formula	space group	system	functional	remark	result	experiment
PtCuBe	Cmcm	-	isotropic Eliashberg theory in r²SCAN	-	isotropic Migdal–Eliashberg critical temperature 0.0 K	-
CaCu4P2	R-3m	compare: structure	PBE against the same structure	-	PBE energy relative to the lower-energy structure reported in the trial 42 meV per atom	-
IrNdSi3	No. 107	-	DFT-r2SCAN	4f moments left out	total magnetic moment per atom 0.00 Bohr magnetons per atom	-
RaCuTeF	P4/nmm	-	DFT-PBEsol	-	total magnetic moment per atom 0.00 Bohr magnetons per atom	-
AgCuNa4Sb2	No. 38	-	r²SCAN+rVV10	-	volume per atom 24.8 Å3/atom	-
SnBaLi12	No. 226	-	DFT-r2SCAN	-	density ρ 1.63 g/cm³; formation energy with respect to competing phases 64 meV per atom; cohesive energy per atom 1.83 eV per atom; electronic DOS g(E_F) 0.42 per eV per atom	-
TlO(OH)	R3m	-	r²SCAN+rVV10	-	volume per atom 12.3 Å3/atom	-
Nb6SiTe	No. 200	-	DFT-r2SCAN	-	total magnetic moment per atom 0.00 Bohr magnetons per atom	-
Ta3N4	No. 221	-	DFT-r2SCAN	-	transparency bandwidth above the lowest plasmon energy 0.00 eV; hyperbolic window width ΔE 0.00 eV; C*_ab 45; L* 57; CIELAB a* 38; b* value -23	-
β-alumina-type Al11CuO17	-	-	DFT-r2SCAN	-	total magnetic moment per atom 0.00 Bohr magnetons per atom	-
Na3PO4	No. 5	-	r²SCAN+rVV10	-	heat of formation -2.36 eV per atom	Na3PO4 (P-421c): formation enthalpy -1925 kJ/mol, or -2.494 eV/atom (298 K)
CdZr4C3	No. 166	-	DFT-r2SCAN	-	heat of formation -0.85 eV per atom	-
Ag2PdMg	No. 123	-	DFT-r2SCAN	-	heat of formation -0.32 eV per atom	-
Rb3H3O	No. 6	-	r²SCAN+rVV10	-	volume per atom 21.1 Å3/atom	-
SbBr3	No. 173	-	DFT-HSE06	-	calculated bandgap energy 3.60 eV	-
LiCa2Ta3O10	I-4m2	-	DFT-r2SCAN	-	volume per atom 13.1 Å3/atom	-